First-principles data

With rigid-ion Morse (force field), we obtain for the (100) facet of ferroelectric orthorhombic zirconium oxide (10.5 Å film) (remark: doubtful: the cells may differ in a second way, such as a distortion that only some of them made, so their differences needn't come from the stated change) a surface energy of 2.75 J/m². Experiment gives ZrO2 (monoclinic, P21/c) a mean surface energy of 2.9 J/m² (surface enthalpy, hydrated surface, averaged over facets, calorimetry on nanoparticles). With DFT (PBEsol), we obtain for the (100) facet of CrSnO₄ [No. 65] (13.0 Å film) a surface energy of 1.14 J/m². Calculations on the (100) surface of SrScSi4 [I-4m2] (6.3 Å film) with DFT (PBEsol) yield a surface energy of 0.83 J/m². With r2SCAN+D3(BJ), we obtain for the (11-20) surface of Ba2Ag2PBi [P-6m2] (9.4 Å film) (remark: doubtful: it includes the strain energy of another functional's geometry) a surface energy of 0.80 J/m².